PBE bands corrected to HSE06 with PBE electron-phonon scattering, in an energy-diffusion equation gives BP (3C polytype, 14 µm layer, dopant conc. 2E+15 cm⁻³) a field at which the electron impact ionization coefficient reaches 10⁴ cm⁻¹ of 0.963 MV/cm.